{"formula": "Ag5Se", "sg": "P-62m", "case": "(10-10) surface, 4.4 Å film", "xc": "HISS", "calculated bandgap [eV]": 0.0}